Simulation summary

LAK on r²SCAN geometries run on a-In–Ga–Zn–O with cation ratio In:Ga:Zn = 2:1:2, O atom (bonded to 2 Ga and 1 Zn; 2.86 Å from the defect) at an O vacancy with one H 3.2 Å away (charge -1; as H on metal; the missing O was bonded to 1 In, 1 Ga and 2 Zn; the metals nearest to the vacant site are Ga at 1.5 Å, In at 1.9 Å, Zn at 2.2 Å, In at 3.0 Å and In at 3.6 Å) (remark: such values missed their lab check; a learned potential made the glass; metals trap two of the electrons, and in HSE06 such forms are almost never as stable as charge +1) finished: ¹⁷O quadrupole coupling C_Q (eQV_zz/h) = 4.95 MHz
rev-vdW-DF2 run on NH2/NH-terminated β-Si3N4(0001) (6.0 NH2 nm⁻², 6.0 NH nm⁻²), band of the antisymmetric N-H stretch of weakly hydrogen-bonded NH2 bonded to Hf and Si (one mode per cell) at the reacting site after the step N-H* + HfCl4 → N-HfCl3* + HCl, cell area 1.5 nm² (remark: not checked against measurements; the product may have lower forms) finished: integrated IR absorption intensity per cell, polarised along the surface normal = 11 km/mol
DFT-r2SCAN run on cobalt segregated at the Mo(110)∥Ru(0001) coincidence interface, replacing one Mo atom 1.2 Å from the interface, one solute per 1.05 nm², 15:16 commensurate surface cells, twist angle 24.7°, in-plane strains of 3% and 0.9% in Ru (remark: not checked against measurements; an idealized interface, with no sites tried inside the Ru) finished: segregation energy from substitutional solution in bulk molybdenum (negative when the solute is bound) = -0.14 eV
DFT-r2SCAN run on amorphous Ga-Zn oxide (Ga:Zn = 1:1), O atom (of a hydroxyl; neighbours Zn at 1.96 Å (which has 5 O), Zn at 2.08 Å (4 O); H at 0.970 Å; 0.97 Å from the defect) at interstitial H (charge -1; as a hydroxyl; nearest metals Ga at 2.5 Å, Zn at 2.6 Å, Zn at 2.8 Å, Zn at 2.8 Å and Ga at 3.1 Å) (remark: not checked against measurements; a learned potential made the glass; metals trap two of the electrons; includes a lasting rearrangement of the glass; without the cell's charged background, about 0.2 eV higher per unit of positive charge; with the core hole its sign may differ) finished: initial-state ΔBE(O 1s) vs. the O mean in the defect-free film = -0.46 eV, change in the atom's initial-state O 1s binding energy on introducing the defect = -0.14 eV
DFT-r2SCAN run on RuSi (space group Pm-3m, cubic), constant hydrostatic P = −2 GPa, tension ∥ [111], other σij relaxed, σ and ε referenced to the state under P alone finished: ΔV/V0 at 1% tensile strain = 0.3 %, ΔV/V0 at 2.5% tensile strain = 0.8 %, ΔV/V0 at 5% tensile strain = 1.7 %
DFT-r2SCAN run on monoclinic ZrO2 (space group P2_1/c, monoclinic), Ti atom occupying a Zr lattice site paired with an O vacancy, most stable configuration of each charge state (remark: the supercell may bias an open shell's anisotropy; not checked against measurements) finished: ∂E^f/∂ε_biax, (001) plane, tensile ε > 0, q = +1, EF = VBM = 96 meV/%, strain derivative of the defect formation energy under uniaxial tension along [100], charge state +1, Fermi level at the VBM = 39 meV/%
r²SCAN+rVV10 run on As2Se3 (space group C2/m, monoclinic), Pd atom occupying an As lattice site, at the 4i position with 3 Se nearest neighbours at 2.47 Å on average finished: distance between Pd and its nearest neighbor As in the -3 charge state = 2.37 Å, off-center displacement of Pd (charge state -3) = 0.94 Å
rev-vdW-DF2 run on Cu(iPr-amd) adsorbed on Al-terminated θ-CuAl2(001) precovered with 1.1 iPr-amd per nm², 1.83 nm² cell, iPr-amd: N,N'-diisopropylacetamidinate finished: minimum Cu(ads)-Cu(surf) bond distance = 2.33 Å, shortest Cu–Al bond length between adsorbate and surface = 2.52 Å, shortest N–Al bond length between adsorbate and surface = 1.99 Å, maximum C–C bond distance in the adsorbate = 1.53 Å, Cu-N bond length of the adsorbed species = 1.92 Å, d_max(C-N) within the adsorbate = 1.48 Å
RPBE//rev-vdW-DF2 run on reaction Ir(EtCp)(cod)* + H* → Ir(cod)* + EtCpH* on Ir(100), EtCpH: 1-ethylcyclopentadiene, cod: 1,5-cyclooctadiene (remark: the path may rise further; only an estimate, as no saddle converged) finished: energy barrier measured from the isolated adsorbed reactants = 0.45 eV
DFT-PBEsol run on clean (0001) surface of ruthenium, band of the C-H stretch of CH3 bonded to N (the 7th highest in wavenumber of 7 such; one mode per cell) at the reacting site after the step Ta(NMe2)5 → Ta(NMe2)4* + NMe2*, cell area 1.0 nm² (remark: such values missed their lab check in r2SCAN+rVV10; another conformer than in r2SCAN+rVV10; the product may have lower forms) finished: ν̃_harm = 2377 cm^-1
DFT-HSE06 run on Zn_Hf near the a-HfO2/a-In3GaZn2O8 interface, a-HfO2 side, 1.7 Å from interface 2, site with 6 O nearest neighbors (remark: one site in one model; a metastable level; involves a charge at which the stack's own anions bond to each other; this method missed its lab check; includes rebonding) finished: configuration-coordinate difference ΔQ between the 0 and -1 charge states = 19.4 amu^½ Å
HSE06 ΔSCF on r²SCAN+rVV10 geometries run on fluorinated monoclinic HfO2(-111), with 18.3 F per nm², C atom (bonded to O and Co; C-O 1.18 Å, C-Co 1.67 Å) of intact adsorbed CoCp(CO)2, coverage 0.76 per nm² (remark: not checked against measurements; the surface is metastable, as it has a lower form; a bond of the surface opens; less sure, as electrons probably drifted into a level that the hole pulls down) finished: core-level C 1s binding-energy shift (relative to C bonded to O and Co in gaseous CoCp(CO)2) = 0.23 eV
DFT-HSE06 run on cubic Y2O3 (space group Ia-3), Zr on Y's site next to a vacancy of O, in its lowest form at each charge (remark: the spin is unsure; a doubtful electronic state; not checked against measurements) finished: shift of the defect formation energy on -1.5% hydrostatic volume change, q = -1, Fermi level pinned at the valence band maximum = 4 meV, shift of the defect formation energy on +1.5% hydrostatic volume change, q = -1, Fermi level pinned at the valence band maximum = -10 meV, change in defect formation energy at -2% biaxial strain in the (001) plane, most favorable orientation, charge state -1, Fermi level at the VBM = -44 meV, change in defect formation energy at +2% biaxial strain in the (001) plane, most favorable orientation, charge state -1, Fermi level at the VBM = -89 meV, change in defect formation energy at -1% strain under uniaxial stress along [110] for charge state -1, most favorable orientation, Fermi level at the VBM = -40 meV, change in defect formation energy at +1% strain under uniaxial stress along [110] for charge state -1, most favorable orientation, Fermi level at the VBM = -42 meV
DFT-r2SCAN run on bixbyite In2O3 (space group Ia-3, cubic), Ge atom occupying an In lattice site paired with a N atom occupying an O lattice site, charge +3, C1 symmetry, atom: the defect's N, with 1 O and 1 Ge as neighbours finished: O-N-Ge angle = 101 degrees
r²SCAN+rVV10 run on Pb adatom on Rh(110) (remark: this method missed its lab check on barriers; the slab's magnetism may be an artefact) finished: lowest hopping diffusion barrier = 0.314 eV, ΔE_hop, second easiest direction = 1.099 eV, Ea for exchange with a surface atom = 0.922 eV
RPBE at r²SCAN's lattice run on 4H-SiC, B atom occupying a Si lattice site paired with antisite C on the Si sublattice, 4H polytype, charge 0, C1 symmetry, local vibrational mode: the 3rd highest of 5 found about its light atoms, mostly of atoms other than the defect's C and B, in a phonon gap (remark: its lab check passed, but had no case like this; further local modes may be missing) finished: ν_harm = 695 cm^-1
rev-vdW-DF2//r²SCAN+rVV10 run on F-passivated Si(111) slab, one F per top Si atom, with 5.2 F per square nanometre adsorbed on it, removal of one surface atom as SiF2(g), 1.15 nm² surface cell (remark: not checked against measurements; a rebuilt layer, which a real surface needn't reach; an upper bound) finished: energy cost of removal at the easiest site found, with any ligands abstracted from the surface = 1.92 eV
rev-vdW-DF2 run on (CH3)3CNH2* dissociation to (CH3)3CNH* + H* on (CH3)3CN/Mo(110) with 2.9 (CH3)3CN species/nm², surface cell area 1.75 nm² (remark: this method missed its lab check on clean surfaces' barriers) finished: activation energy (Ea) relative to the adsorbed reactant state = 0.85 eV, apparent activation energy relative to the gas-phase reactant = 0.44 eV
DFT-r2SCAN run on a-In–Ga–Zn–O with cation ratio In:Ga:Zn = 1:1:4, O atom (neighbours Zn at 1.91 Å (which has 4 O), Zn at 1.93 Å (3 O), Zn at 2.16 Å (4 O), In at 2.22 Å (6 O); 2.67 Å from the defect) at an O vacancy with one H 2.3 Å away (charge 0; as H on metal; the missing O was bonded to 1 In and 3 Zn; the metals nearest to the vacant site are Zn at 1.7 Å, Zn at 1.8 Å, Zn at 1.8 Å, In at 2.3 Å and Ga at 3.6 Å) (remark: not checked against measurements; a learned potential made the glass; it may ionize in a larger cell; this form is never the stable one in HSE06) finished: A_iso(¹⁷O) = -11.8 MHz, ¹⁷O hyperfine tensor eigenvalue closest to zero = -3.2 MHz, ¹⁷O hyperfine principal value (intermediate in magnitude) = -3.4 MHz, ¹⁷O hyperfine tensor eigenvalue of greatest magnitude = -28.8 MHz
G0W0@ωB97X-D3(BJ)//ωB97X-D3(BJ) run on gaseous MoCl2(NMe2), name: dichloro(dimethylamido)molybdenum (remark: not checked against measurements) finished: negative of the energy of occupied level 19 relative to vacuum, counted from the highest, degenerate levels grouped = 21.0 eV, negative of the energy of occupied level 20 relative to vacuum, counted from the highest, degenerate levels grouped = 23.9 eV, negative of the energy of occupied level 21 relative to vacuum, counted from the highest, degenerate levels grouped = 23.9 eV, negative of the energy of occupied level 22 relative to vacuum, counted from the highest, degenerate levels grouped = 28.3 eV
HSE06 ΔSCF on r²SCAN+rVV10 geometries run on non-crystalline Si2N2O with 1.7 NH2, 3.4 OH and 3.4 NH terminations per nm², C atom (bonded to O and 2 C, and to N of the surface) of intact adsorbed acetone, at a coverage of 0.85/nm² (remark: its lab check passed, but had no case like this; one small patch, and a learned potential made the glass; the surface is metastable, as it has a lower form) finished: C 1s core-level binding energy (CLBE, from the surface's pre-adsorption vacuum level, aligned to one measured peak) = 292.82 eV
DFT-r2SCAN run on amorphous In-Ga-Zn oxide (In:Ga:Zn = 10:1:1), In atom (bonded to 5 O; 2.22 Å from the defect) at an O vacancy (charge +2; the missing O was bonded to 2 In and 1 Zn; nearest metals Zn at 1.9 Å, In at 2.2 Å, In at 2.3 Å, In at 3.2 Å and In at 3.5 Å) (remark: such values missed their lab check, which had only other elements; a learned potential made the glass) finished: quadrupole coupling constant C_Q of ¹¹⁵In = 190 MHz, η (EFG) = 0.59
RPBE//rev-vdW-DF2 run on SiCl3* → SiCl2* + Cl* on O-precovered, Si-terminated NiSi2(111) (7.8 O/nm²), surface cell area 1.15 nm² (remark: the surface itself rearranges; the layer rearranges into a lower form than its reference; the layer has a lower arrangement that the search missed; counts from the reactant's rearranged layer; the search may have missed a lower arrangement of the layer; may include a further rebuilding of the surface) finished: activation energy (Ea) relative to the adsorbed reactant state = 0.24 eV
HISS run on V_O defect in the interface region of SiO2 on Ge(001), 5.3 Å into the amorphous SiO2 from interface 2, at a site bonded to 2 Si, Fermi level at the VBM of Ge, against O2 molecules (remark: one site in one model; not checked against measurements) finished: ΔHf (q = +2) = 8.82 eV, ΔHf (q = +1) = 8.30 eV, ΔHf (q = 0) = 5.45 eV
DFT-r2SCAN run on a-In–Ga–Zn–O with cation ratio In:Ga:Zn = 2:1:3, Zn atom (bonded to 4 O; 3.30 Å from the defect) at an O vacancy holding one H (charge +1; as H on metal; the missing O was bonded to 1 In and 2 Zn; nearest metals Zn at 1.8 Å, In at 2.0 Å, Zn at 2.6 Å, Zn at 3.4 Å and Zn at 3.4 Å) (remark: not checked against measurements; a learned potential made the glass; without the cell's charged background, about 0.2 eV higher per unit of positive charge; with the core hole its sign may differ) finished: initial-state ΔBE(Zn 1s) vs. the Zn mean in the defect-free film = 0.39 eV, change in the atom's initial-state Zn 1s binding energy on introducing the defect = 0.08 eV
DFT-PBEsol run on perovskite CaTiO3:Mg,W (1 Mg_Ti + 1 W_Ti per 8 f.u.), lowest-energy configuration found, zero stress, space group P1, pseudocubic axes with a ≤ b ≤ c (remark: not checked against measurements; the cell is polar, so this may be a frozen ferroelectric's response; includes local shifts around the defects) finished: ionic polarization calculated from formal charges = 4.8 μC/cm²
PBEsol on r²SCAN geometries run on Ni2Al3 (space group P-3m1), Zr on Ni's site, rich limits set by the pure elements or spontaneous vacancies, ignoring other compounds (remark: not checked against measurements) finished: heat of solution of bulk zirconium at the Ni-rich limit = 2.67 eV, heat of solution of bulk zirconium at the Al-rich limit = 1.12 eV
r²SCAN+rVV10 run on hydroxylated tetragonal SrTiO3(001), SrO-ended, with 3.3 OH that bridge two Sr and 3.3 lattice OH per nm², band of the bend of OH bonded to two Sr (mixed with the Ti-O stretch of OH bonded to two Sr and Ti; skeletal bend at OH bonded to two Sr and Ti; 5 modes per cell), cell area 1.2 nm² (remark: the real surface's full reconstruction is left out) finished: weight of the assigned motion in the band = 68 %
r²SCAN-D4/SMD//B3LYP-D4 with 12 explicit outer waters run on formation of [VO(H3SiO4)2(H2O)3]⁺ from [VO(H3SiO4)(OH)(H2O)3]⁺ and H4SiO4 in aqueous solution with release of H2O, ligand, in any protonation state: silicate (remark: not checked against measurements, and ωB97M-V/SMD's mean absolute error on binding constants is 2.5 log units) finished: log_10 K (25 °C) = 0.1
HISS run on O vacancy in the near-interface region of crystalline monoclinic ZrO2(001) on amorphous SiO2, 6.2 Å into the amorphous SiO2 from interface 2, at a site bonded to 2 Si, Fermi level at the VBM of monoclinic ZrO2, against O2 molecules (remark: one site in one model; includes a wider rearrangement of the stack; not converged with the cell's size; not checked against measurements) finished: ΔHf (q = +2) = -0.78 eV
DFT-r2SCAN run on amorphous In-Zn oxide (In:Zn = 2:1), O atom (bonded to 2 In and 1 Zn; 3.23 Å from the defect) at interstitial H (charge -1; as H on metal; nearest metals In at 1.8 Å, Zn at 2.2 Å, Zn at 2.5 Å, In at 2.7 Å and In at 3.0 Å) (remark: such values missed their lab check; a learned potential made the glass; usually not the lowest form at this charge; includes a lasting rearrangement of the glass) finished: ¹⁷O quadrupole coupling C_Q (eQV_zz/h) = 5.10 MHz, η (EFG) = 0.53
DFT-r2SCAN run on wurtzite GaN, Li atom occupying a Ga lattice site paired with a Sn atom occupying a Ga lattice site, charge -1, Cs symmetry, local vibrational mode: the 7th highest of 9, in a phonon gap (remark: its lab check passed, but had no case like this) finished: change in harmonic vibrational wavenumber on substituting ⁶Li for ⁷Li in the defect = 8.3 cm^-1